First-principles data

Compound	Symmetry	System	Method	Strain energy per atom [meV per atom]	σ_uniaxial (tensile > 0) [GPa]
ordered ZrS0.5Se0.5Te	P3m1, No. 156	-1% [1-100] uniaxial strain	PBE+D3(BJ)	0.630	-0.676